{"formula": "cadmium mercury zinc telluride (CdHg2Zn2Te5)", "sg": "R3m, #160", "xc": "r2SCAN+D3(BJ)", "harmonic mean of the directional hole effective masses [mₑ]": 0.118}
{"formula": "Ag2KAsCl6", "sg": "R-3, #148", "xc": "LDA", "remark": "doubtful", "harmonic mean of the directional hole effective masses [mₑ]": 2.811}
{"formula": "potassium lithium mercury telluride (KLiHgTe2)", "sg": "I-4m2, #119", "xc": "TASK", "harmonic mean of the directional hole effective masses [mₑ]": 0.303}
{"formula": "barium strontium lanthanum iodide (BaSrLa2I10)", "sg": "C2, #5", "xc": "r2SCAN", "harmonic mean of the directional hole effective masses [mₑ]": 0.694, "frequency of the highest optical mode at Γ in the computed cell [cm^-1]": 137.8}
{"formula": "Ca4H3F5", "sg": "P-43m, #215", "xc": "r2SCAN", "harmonic mean of the directional hole effective masses [mₑ]": 2.185, "Voigt–Reuss–Hill shear modulus [GPa]": 40.67, "Hill-averaged Young's modulus [GPa]": 102.6, "frequency of the highest optical mode at Γ in the computed cell [cm^-1]": 993.7, "ΔH_mix relative to CaF2 (Fm-3m) and CaH2 (Fm-3m) [meV atom⁻¹]": 7.030, "Poisson's ratio (Voigt–Reuss–Hill average)": 0.262}
{"formula": "Zn6HfO8", "sg": "Fm-3m", "xc": "HLE16", "remark": "doubtful", "harmonic mean of the directional hole effective masses [mₑ]": 1.211}
{"formula": "cubic perovskite HgCsF3", "sg": "Pm-3m, #221", "case": "under biaxial strain of -1.2% in the (111) plane", "xc": "LDA", "remark": "doubtful", "harmonic mean of the directional hole effective masses [mₑ]": 0.739}
{"formula": "Cd3MgTeS2Se", "sg": "Pm, #6", "xc": "optB88-vdW", "harmonic mean of the directional hole effective masses [mₑ]": 0.368}
{"formula": "lead lanthanum titanium oxide (PbLa2TiO6)", "sg": "R-3, #148", "xc": "PBEsol+U", "harmonic mean of the directional hole effective masses [mₑ]": 0.882}
{"formula": "francium cadmium chloride (FrCdCl3)", "sg": "Pm-3m, #221", "xc": "SG4", "harmonic mean of the directional hole effective masses [mₑ]": 0.593, "Voigt–Reuss–Hill shear modulus [GPa]": 16.14, "Hill-averaged Young's modulus [GPa]": 41.77, "elastic stiffness c11 [GPa]": 60.40, "elastic stiffness c12 [GPa]": 20.43}
{"formula": "MgTiF6", "sg": "Fm-3m", "xc": "LDA", "remark": "doubtful", "harmonic mean of the directional hole effective masses [mₑ]": 3.021}
{"formula": "Ga2MgSeSTe2", "sg": "P1, #1", "xc": "r2SCAN", "harmonic mean of the directional hole effective masses [mₑ]": 0.371}
{"formula": "NbOBr2I", "sg": "C2/m", "xc": "PBEsol", "harmonic mean of the directional hole effective masses [mₑ]": 1.453}
{"formula": "RbClF2", "sg": "R-3m", "xc": "MS1", "remark": "doubtful", "harmonic mean of the directional hole effective masses [mₑ]": 4.333}
{"formula": "GaSr2O3H", "sg": "I4mm, #107", "xc": "LDA", "harmonic mean of the directional hole effective masses [mₑ]": 1.302}
{"formula": "BiHgSbF8", "sg": "Cm, #8", "xc": "LDA", "harmonic mean of the directional hole effective masses [mₑ]": 1.835}